First-principles data

[RPBE] pseudomorphic Nb on Mo(100) (remark: the same calculation in r2SCAN+rVV10 missed its lab check on wetting): energy per atom to add monolayer 1 from the unstrained bulk metal (negative if it wets) = -0.43 eV, energy per atom to add monolayer 2 from the unstrained bulk metal = -0.01 eV, energy per atom to add monolayer 3 from the unstrained bulk metal = -0.08 eV, change in surface energy from the first monolayer, against the bulk metal = -0.68 J/m², binding energy per atom of the first monolayer against free atoms (positive if bound) = 6.82 eV, energy per atom to bury the first monolayer under the substrate's top layer = 0.37 eV
[r2SCAN+rVV10] pseudomorphic Ti/Ag(111) (remark: this method missed its lab check on wetting): energy per atom to add monolayer 1 from the unstrained bulk metal (negative if it wets) = 0.73 eV, energy per atom to add monolayer 2 from the unstrained bulk metal = -0.27 eV, energy per atom to add monolayer 3 from the unstrained bulk metal = 0.14 eV, change in surface energy from the first monolayer, against the bulk metal = 1.62 J/m², binding energy per atom of the first monolayer against free atoms (positive if bound) = 4.15 eV, energy per atom to bury the first monolayer under the substrate's top layer = -0.47 eV
[rev-vdW-DF2] pseudomorphic Ta on Ru(0001) (remark: the same calculation in r2SCAN+rVV10 missed its lab check on wetting): energy per atom to add monolayer 1 from the unstrained bulk metal (negative if it wets) = 0.20 eV, energy per atom to add monolayer 2 from the unstrained bulk metal = 0.29 eV, energy per atom to add monolayer 3 from the unstrained bulk metal = 0.43 eV, change in surface energy from the first monolayer, against the bulk metal = 0.51 J/m², binding energy per atom of the first monolayer against free atoms (positive if bound) = 8.05 eV, energy per atom to bury the first monolayer under the substrate's top layer = -0.13 eV
[PBEsol] pseudomorphic Ir/Al(100) (remark: the same calculation in r2SCAN+rVV10 missed its lab check on wetting): energy per atom to add monolayer 1 from the unstrained bulk metal (negative if it wets) = -0.05 eV, energy per atom to add monolayer 2 from the unstrained bulk metal = 0.69 eV, energy per atom to add monolayer 3 from the unstrained bulk metal = -0.10 eV, change in surface energy from the first monolayer, against the bulk metal = -0.10 J/m², binding energy per atom of the first monolayer against free atoms (positive if bound) = 8.43 eV, energy per atom to bury the first monolayer under the substrate's top layer = -1.51 eV
[PBEsol] pseudomorphic Co on Al(111) (remark: the same calculation in r2SCAN+rVV10 missed its lab check on wetting): energy per atom to add monolayer 1 from the unstrained bulk metal (negative if it wets) = 0.71 eV, energy per atom to add monolayer 2 from the unstrained bulk metal = 0.34 eV, energy per atom to add monolayer 3 from the unstrained bulk metal = 0.44 eV, change in surface energy from the first monolayer, against the bulk metal = 1.63 J/m², binding energy per atom of the first monolayer against free atoms (positive if bound) = 5.11 eV, energy per atom to bury the first monolayer under the substrate's top layer = -1.17 eV
[r2SCAN+rVV10] pseudomorphic Al on Au(100) (remark: this method missed its lab check on wetting): energy per atom to add monolayer 1 from the unstrained bulk metal (negative if it wets) = -0.23 eV, energy per atom to add monolayer 2 from the unstrained bulk metal = -0.18 eV, energy per atom to add monolayer 3 from the unstrained bulk metal = 0.07 eV, change in surface energy from the first monolayer, against the bulk metal = -0.43 J/m², binding energy per atom of the first monolayer against free atoms (positive if bound) = 3.96 eV, energy per atom to bury the first monolayer under the substrate's top layer = -0.73 eV
[rev-vdW-DF2] coherent Co/TiN(100) film-substrate system, with Co strained to the bare substrate (remark: the same calculation in r2SCAN+rVV10 missed its lab check on wetting): energy per atom to add monolayer 1 from the unstrained bulk metal (negative if it wets) = 1.43 eV, energy per atom to add monolayer 2 from the unstrained bulk metal = -0.28 eV, energy per atom to add monolayer 3 from the unstrained bulk metal = 0.15 eV, change in surface energy from the first monolayer, against the bulk metal = 2.57 J/m², binding energy per atom of the first monolayer against free atoms (positive if bound) = 3.74 eV
[PBEsol] pseudomorphic Os/Ni(111) (remark: the same calculation in r2SCAN+rVV10 missed its lab check on wetting): energy per atom to add monolayer 1 from the unstrained bulk metal (negative if it wets) = 1.05 eV, energy per atom to add monolayer 2 from the unstrained bulk metal = 1.25 eV, change in surface energy from the first monolayer, against the bulk metal = 3.23 J/m², binding energy per atom of the first monolayer against free atoms (positive if bound) = 8.41 eV
[rev-vdW-DF2] pseudomorphic Co on bare θ-TaN(0001), ending in Ta (remark: the same calculation in r2SCAN+rVV10 missed its lab check on wetting): energy per atom to add monolayer 1 from the unstrained bulk metal (negative if it wets) = -0.09 eV, energy per atom to add monolayer 2 from the unstrained bulk metal = 0.55 eV, energy per atom to add monolayer 3 from the unstrained bulk metal = 0.44 eV, change in surface energy from the first monolayer, against the bulk metal = -0.19 J/m², binding energy per atom of the first monolayer against free atoms (positive if bound) = 5.26 eV
[PBEsol] pseudomorphic Ir/Ag(111) (remark: the same calculation in r2SCAN+rVV10 missed its lab check on wetting): energy per atom to add monolayer 1 from the unstrained bulk metal (negative if it wets) = 1.42 eV, energy per atom to add monolayer 2 from the unstrained bulk metal = 0.14 eV, energy per atom to add monolayer 3 from the unstrained bulk metal = 0.13 eV, change in surface energy from the first monolayer, against the bulk metal = 3.19 J/m², binding energy per atom of the first monolayer against free atoms (positive if bound) = 6.96 eV, energy per atom to bury the first monolayer under the substrate's top layer = -0.43 eV
[rev-vdW-DF2] pseudomorphic Co/Ta(110) (remark: the same calculation in r2SCAN+rVV10 missed its lab check on wetting): energy per atom to add monolayer 1 from the unstrained bulk metal (negative if it wets) = 0.05 eV, energy per atom to add monolayer 2 from the unstrained bulk metal = 0.55 eV, energy per atom to add monolayer 3 from the unstrained bulk metal = 0.44 eV, change in surface energy from the first monolayer, against the bulk metal = 0.10 J/m², binding energy per atom of the first monolayer against free atoms (positive if bound) = 5.12 eV, energy per atom to bury the first monolayer under the substrate's top layer = 0.17 eV
[rev-vdW-DF2] pseudomorphic Au on Mo(110) (remark: the same calculation in r2SCAN+rVV10 missed its lab check on wetting): energy per atom to add monolayer 1 from the unstrained bulk metal (negative if it wets) = -0.61 eV, energy per atom to add monolayer 2 from the unstrained bulk metal = -0.02 eV, energy per atom to add monolayer 3 from the unstrained bulk metal = 0.07 eV, change in surface energy from the first monolayer, against the bulk metal = -1.40 J/m², binding energy per atom of the first monolayer against free atoms (positive if bound) = 3.98 eV, energy per atom to bury the first monolayer under the substrate's top layer = 1.37 eV
[rev-vdW-DF2] coherent Au/MgO(100) film-substrate system, with Au strained to the bare substrate (remark: the same calculation in r2SCAN+rVV10 missed its lab check on wetting): energy per atom to add monolayer 1 from the unstrained bulk metal (negative if it wets) = 0.92 eV, energy per atom to add monolayer 2 from the unstrained bulk metal = 0.02 eV, energy per atom to add monolayer 3 from the unstrained bulk metal = -0.03 eV, change in surface energy from the first monolayer, against the bulk metal = 1.68 J/m², binding energy per atom of the first monolayer against free atoms (positive if bound) = 2.45 eV
[rev-vdW-DF2] pseudomorphic Ta/W(110) (remark: the same calculation in r2SCAN+rVV10 missed its lab check on wetting): energy per atom to add monolayer 1 from the unstrained bulk metal (negative if it wets) = -0.45 eV, energy per atom to add monolayer 2 from the unstrained bulk metal = -0.06 eV, energy per atom to add monolayer 3 from the unstrained bulk metal = 0.07 eV, change in surface energy from the first monolayer, against the bulk metal = -1.01 J/m², binding energy per atom of the first monolayer against free atoms (positive if bound) = 8.70 eV, energy per atom to bury the first monolayer under the substrate's top layer = 0.19 eV
[r2SCAN+rVV10] pseudomorphic Ni/Pt(111) (remark: this method missed its lab check on wetting; the slab's magnetism may be an artefact): energy per atom to add monolayer 1 from the unstrained bulk metal (negative if it wets) = 0.24 eV, energy per atom to add monolayer 2 from the unstrained bulk metal = 0.15 eV, energy per atom to add monolayer 3 from the unstrained bulk metal = 0.39 eV, change in surface energy from the first monolayer, against the bulk metal = 0.57 J/m², binding energy per atom of the first monolayer against free atoms (positive if bound) = 4.61 eV, energy per atom to bury the first monolayer under the substrate's top layer = -0.82 eV
[RPBE] pseudomorphic Ru/Ir(110) (remark: the same calculation in r2SCAN+rVV10 missed its lab check on wetting): energy per atom to add monolayer 1 from the unstrained bulk metal (negative if it wets) = 0.03 eV, energy per atom to add monolayer 2 from the unstrained bulk metal = 0.10 eV, energy per atom to add monolayer 3 from the unstrained bulk metal = 0.03 eV, change in surface energy from the first monolayer, against the bulk metal = 0.05 J/m², binding energy per atom of the first monolayer against free atoms (positive if bound) = 5.94 eV, energy per atom to bury the first monolayer under the substrate's top layer = -0.07 eV